Simulation summary

compound, space group, method, electron effective mass m* [m_0]
V₂NbCsO₈, "P2₁/m, no. 11", r2SCAN, 4.10